DFT results

Q: What does r2SCAN give for a neutral O vacancy (next to 1 As) in Y2MnAsO8 (space group I-4m2) (36-atom cell)?
A: The total spin moment m$_s$ of the cell is 6 μB and the maximum site-projected spin moment is 1.540 μB.

Q: What does r2SCAN give for intermetallic Hf$_2$Pt$_3$Pd (space group P4mm, No. 99)?
A: The average volume per atom is 17.1 Å³ per atom.

Q: What does r2SCAN give for a neutral iron vacancy (site 1 of 6) in iron cobalt germanide Fe$_{14}$CoGe (space group Cmmm, No. 65) (32 atoms/cell)?
A: The N(E) within ~0.4 eV of E$_F$ is 0.560 states/eV per atom, the near-E$_F$ spin polarization is -41.75 %, the total spin moment m$_s$ of the cell is 75.04 μB and the maximum site-projected spin moment is 2.963 μB.

Task: estimate the HSE06 result for a neutral oxygen vacancy (next to 1 Hf) in lanthanum hafnium zirconium oxide La$_4$HfZrO$_{10}$ (space group Amm2, No. 38) (48 atoms/cell).
Answer: calculated largest gap near E$_F$ 3.810 eV and calculated HOMO-LUMO gap 1.399 eV

Task: estimate the PBEsol result for the (010) surface of Bi3SbTe6 (space group P21/m) (4.3 Å film).
Answer: specific surface energy 0.26 J m-2

Q: What does HSE06 give for a neutral Zn-on-Cd antisite (6-fold site) in Cd3ZnSn2O8 (space group Imm2) (28-atom cell, from the pure elements) (remark: doubtful: it includes the strain energy of another functional's geometry)?
A: The E$_f$ is -0.88 eV.

Task: estimate the HSE06 result for the (100) surface plane of intermetallic Rh$_3$Cu (space group I4/mmm, No. 139) (9.3-Å-thick slab).
Answer: calculated VBM–CBM gap 0.00 eV

Task: estimate the r2SCAN result for a neutral silicon vacancy in Y$_4$SiSe$_3$ (space group I4/mmm, No. 139) (32 atoms/cell).
Answer: N(E) within ~0.4 eV of E$_F$ 0.404 states/eV per atom

Q: What does optB88-vdW give for the calcium platinum nickel germanide Ca$_2$Pt$_4$NiGe$_3$ (space group P$\bar{4}$m2, No. 115)?
A: The N(E) within ~0.4 eV of E$_F$ is 0.636 states/eV per atom.

Task: estimate the r2SCAN+SOC result for intermetallic Pt$_4$CuGa (space group C2/m, No. 12) (remark: doubtful: it includes the strain energy of another functional's geometry).
Answer: formation energy per atom -0.32 eV atom⁻¹

Q: What does HISS give for a neutral gallium vacancy (site 1 of 4) in intermetallic Ga$_7$Al$_3$ (space group P$\bar{1}$, No. 2) (30 atoms/cell)?
A: The N(E) within ~0.4 eV of E$_F$ is 0.338 states/eV per atom.

Task: estimate the r2SCAN result for a neutral Al vacancy in Zn3Al (space group P4/mmm) (32-atom cell, Al-rich) (remark: doubtful).
Answer: E$_f$ 0.23 eV